We ran GGA-PBEsol on the rhodium vacancy at the aluminum-terminated (100) face of RhAl in the CsCl structure (bulk-terminated, minimum-surface-energy termination) (remark: the same calculation in r2SCAN missed its lab check on pure metals' adatoms; may include the magnetism of the slab's underside; this ideal face wouldn't be stable in equilibrium) and found that its hopping barrier is 1.22 eV.

When a neutral Zn atom interacting with a neutral Y atom in vacuum (spin treatment: unrestricted, state: lowest found) is calculated with scalar-relativistic MP2 (remark: unlike r2SCAN's), the net number of unpaired electrons at 2.6 Å is 1.

When Zn on Ga's site at the antiphase boundary on (110) in GaAs (F-43m) (after sliding sideways from the ideal structure, charge -1, relative to its site in the bulk) is calculated with HSE06 on r²SCAN geometries (VASP) (remark: not checked against measurements), the segregation energy at a site with 1 gallium and 3 arsenic neighbours, 0.9 Å from the fault centre is 0.270 eV and the relative energy of the site adjacent to 4 arsenic atoms at a distance of 3.0 Å from the middle of the fault is -0.054 eV.

When a random distribution of Si on the Ni sublattice of NiSi (Pnma) (concentration 24% on the nickel sublattice, 12.0 per 100 sites overall) is calculated with GGA-PBEsol (remark: many defects may have changed form on relaxing; a cell changed shape, which a film might not allow), the typical Ni–Ni nearest-neighbor distance is 2.41 Å, the typical nearest-neighbor distance from Ni to Si is 2.26 Å and the typical Si–Si nearest-neighbor distance is 2.48 Å.